crystal; system; functional; remark; result
amorphous HfO2 with 6.7 OH per 100 Å² of surface; "reaction [C2H4S2]H* + HfCl4 → [C2H4S2]HfCl3* + HCl at a full inhibitor layer of 1,2-ethanedithiol (bound by ethanedithiol + OH* → C2H5S2* + H2O; 3.3 per nm²), less one molecule per cell,, 1.19 nm² cell"; HSE06-D3(BJ)//r2SCAN+rVV10; "not checked against measurements; one patch of a glass that a learned potential made"; "transition-state energy relative to the separated reactants -0.33 eV; E_a from the adsorbed state 1.21 eV; reaction energy to the adsorbed products, relative to the separated reactants -0.89 eV; ΔE_rxn (separated reactants → separated products) -0.27 eV"
amorphous SiO2 with 4.1 OH per nm²; "dicarbonyl(cyclopentadienyl)(ethyl)ruthenium adsorbed on a full inhibitor layer of acetic acid (bound by AcOH + OH* → C2H3O2* + H2O; 3.4 per nm²), 1.45 nm² cell"; transition-state theory on r2SCAN+rVV10; "not checked against measurements; one patch of a glass that a learned potential made; the slab has a lower form; with estimated vibrations"; "Arrhenius desorption activation energy of the intact molecule at 250 °C 0.62 eV; base-10 logarithm of the Arrhenius A factor for non-dissociative desorption in s⁻¹ at 250 °C 17.9; log10 of the molecular desorption rate constant in s⁻¹ at 150 °C 10.5; log10 of the molecular desorption rate constant in s⁻¹ at 250 °C 12.0; log10 of the molecular desorption rate constant in s⁻¹ at 350 °C 12.9"
clean Ru(0001) surface; bis(acetylacetonato)dioxomolybdenum adsorbed, 1.57 nm² cell; RPBE//r2SCAN+rVV10; "not checked against measurements; a bond of the adsorbed molecule is much longer than in the gas"; adsorption energy for molecular (undissociated) adsorption, negative if favourable 0.18 eV
clean (100) surface of TiN; "reaction Ru(tmm)(CO)3 → Ru(tmm)(CO)2* + CO* (Ru(tmm)(CO)3 = tricarbonyl(trimethylenemethane)ruthenium) at a full inhibitor layer of diethyl disulfide (bound by Et2S2 → 2 C2H5S*; 2.8 per nm²), less one molecule per cell,, 1.78 nm² cell, gas at 10 Pa"; transition-state theory on r2SCAN+rVV10; "not checked against measurements; a higher saddle may lie on the way; no saddle was found; other bonds change too; the product can fall back, so it assumes a further step that takes 1 s; the products lie above the transition state; with estimated vibrations"; "log10 of the net turnover frequency in s⁻¹ at 150 °C, neglecting competing reactions -21.9; log10 of the net turnover frequency in s⁻¹ at 250 °C, neglecting competing reactions -20.3; log10 of the net turnover frequency in s⁻¹ at 350 °C, neglecting competing reactions -19.2"
clean W(110) surface; "reaction [C6H6N]* + ZrCl4 → Cl* + [C6H6N]ZrCl3* at a full inhibitor layer of aniline (bound by aniline → C6H6N* + ½ H2; 2.7 per nm²), 1.48 nm² cell, gas at 10 Pa"; transition-state theory on optB88-vdW//r2SCAN+rVV10; "not checked against measurements; from a constrained structure, not a true saddle; with estimated vibrations"; log10 of the rate constant from the adsorbed state in s⁻¹ at 250 °C 12.2
bare Cu(111); "bis(ethylcyclopentadienyl)ruthenium adsorbed on a full inhibitor layer of butanoic acid (bound by nPrCOOH → C4H7O2* + ½ H2; 6.1 per nm²), less one molecule per cell,, 1.48 nm² cell, gas at 10 Pa"; transition-state theory on optB88-vdW//r2SCAN+rVV10; "not checked against measurements; the inhibitors move aside, over an unknown barrier; with estimated vibrations"; log10 θ_eq of the intact molecule at 250 °C, neglecting reactions -8.0